With DFT-r2SCAN, we obtain for an O vacancy plus H close to the interface between orthorhombic-phase Hf0.5Zr0.5O2(100) and amorphous SiO2 (5.9 Å beyond interface 1, inside orthorhombic Hf0.5Zr0.5O2) (remark: one site in one model; a metastable level in HSE06; the passivant doesn't stay bonded at the defect; a nearby site is lower; a lower state of another sort isn't counted; its depth differs with its charge; the same calculation in HSE06 missed its lab check) an ε(+3/+2) above the valence band of orthorhombic-phase Hf0.5Zr0.5O2 of 2.78 eV.
With HISS, we obtain for interstitial H near the orthorhombic Hf0.5Zr0.5O2(100)/amorphous Al2O3 interface (amorphous Al2O3 layer, 0.1 Å away from interface 1, bonded to 1 oxygen when the charge is +1 and to 2 aluminum when it is -1) (remark: one site in one model; its depth differs with its charge; the same calculation in HSE06 missed its lab check) an ε(+1/-1) above the valence band of orthorhombic-phase Hf0.5Zr0.5O2 of 4.74 eV.